[DFT-PBE] Ba₂CaIrO₆ in Fm3̄m, +0.8% [001] uniaxial strain (remark: not the ground state): uniaxial stress (+ tensile, − compressive) = 1.442 GPa